Relaxed structures from a DFT study of the gas-phase oxidative addition Ru(C2H5)Cp(CO) + HF → RuH(C2H5)CpF(CO)

They can include metastable forms and fragments. Learned potentials proposed many of the starting structures.

A free molecule (8 C, 1 F, 11 H, 1 O and 1 Ru atoms, singlet), relaxed in ωB97X-D3(BJ):
22
pbc="F F F"
Ru -0.806 0.193 0.266
C 0.021 0.594 -1.675
H -0.648 1.338 -2.125
H -0.172 -0.351 -2.199
C 1.48 1.016 -1.762
H 1.683 1.947 -1.209
H 1.763 1.198 -2.814
H 2.167 0.246 -1.374
C -1.038 -1.375 1.843
H -1.96 -1.526 2.402
C -0.659 -2.067 0.66
H -1.28 -2.78 0.117
C 0.604 -1.583 0.238
H 1.146 -1.908 -0.649
C 1.029 -0.573 1.164
H 1.973 -0.031 1.136
C 0.013 -0.449 2.165
H 0.047 0.205 3.035
C -0.573 2.02 0.344
O -0.407 3.151 0.419
F -2.331 -0.075 -0.993
H -2.049 0.811 1.01

The reactants' complex (8 C, 1 F, 11 H, 1 O and 1 Ru atoms, singlet), relaxed in ωB97X-D3(BJ):
22
pbc="F F F"
Ru 0.3 0.192 0.241
C -0.091 1.147 -1.576
H -0.496 2.165 -1.591
H -0.598 0.502 -2.303
C 1.387 1.042 -1.551
H 1.832 0.326 -2.252
H 1.934 1.995 -1.562
H 1.834 0.636 -0.469
C -1.096 -0.973 1.452
H -1.918 -0.532 2.013
C -1.169 -1.454 0.109
H -2.049 -1.403 -0.531
C 0.113 -1.964 -0.248
H 0.383 -2.41 -1.205
C 0.975 -1.833 0.899
H 2.018 -2.143 0.953
C 0.232 -1.24 1.948
H 0.599 -1.011 2.947
C 0.274 1.799 1.192
O 0.237 2.753 1.831
F -2.817 1.294 -0.149
H -1.883 1.113 -0.149

A free molecule (8 C, 1 F, 11 H, 1 O and 1 Ru atoms, singlet), relaxed in ωB97X-D3(BJ):
22
pbc="F F F"
Ru 0.317 0.235 0.103
C -1.475 -0.042 -0.997
H -2.181 -0.704 -0.47
H -1.08 -0.579 -1.871
C -2.15 1.246 -1.439
H -2.58 1.802 -0.588
H -2.972 1.041 -2.148
H -1.427 1.899 -1.952
C 1.162 -0.534 1.962
H 1.044 -0.028 2.92
C 0.26 -1.507 1.409
H -0.667 -1.851 1.867
C 0.806 -1.964 0.172
H 0.359 -2.692 -0.503
C 2.043 -1.283 -0.022
H 2.657 -1.345 -0.92
C 2.284 -0.419 1.074
H 3.148 0.231 1.202
C 0.292 2.083 0.417
O 0.286 3.201 0.641
F 0.877 0.734 -1.747
H -1.005 0.474 0.888
